Simulation summary

| crystal | symmetry | system | method | result |
|---|---|---|---|---|
| YCuSi | P4/nmm | at 6 GPa | TPSS | calculated band gap 0.00 eV |
| defect chalcopyrite MnGa2Se4 | - | uniaxial strain ε = +1% along [001] | PBEsol+DMFT | largest persistent d-electron local moment in the paramagnet 4.809 μB; largest equal-time local magnetic moment of any d shell 4.829 μB |